Computed values

Formula  Space group  System  Theory  SOC-included HSE06 gap of the input bands [eV]
monoclinic ordered KIn0.5Ga0.5Sn2  Cc, No. 9  temperature: 900, bands: hse06, carriers: electrons, doping: 19  r²SCAN's bands fitted to HSE06's (with spin-orbit coupling)  0.81
rhombohedral ordered PbTe0.5Se0.25S0.25  R-3m, No. 166  temperature: 300, bands: hse06, carriers: electrons, doping: 19  r²SCAN's bands fitted to HSE06's (with spin-orbit coupling)  0.24
orthorhombic Cu2SiO3  Cmc21, No. 36  -  r²SCAN's bands fitted to HSE06's (with spin-orbit coupling)  2.91
alpha-Al2O3  R-3c  temperature: 300, bands: hse06, carriers: electrons, doping: 19  r²SCAN's bands fitted to HSE06's (with spin-orbit coupling)  8.10
Au2SbAsTe2  Cc  temperature: 600, bands: hse06, carriers: holes, doping: 19  r²SCAN's bands fitted to HSE06's (with spin-orbit coupling)  0.46
monoclinic CuAuAs2Te2  Cc, No. 9  temperature: 600, bands: hse06, carriers: electrons, doping: 19  r²SCAN's bands fitted to HSE06's (with spin-orbit coupling)  0.67
tetragonal CaSn4Te5  I4/m, No. 87  temperature: 600, bands: hse06, carriers: holes, doping: 19  r²SCAN's bands fitted to HSE06's (with spin-orbit coupling)  0.71
triclinic Zn11SiSb9As  P1, No. 1  temperature: 600, bands: hse06, carriers: holes, doping: 19  r²SCAN's bands fitted to HSE06's (with spin-orbit coupling)  0.42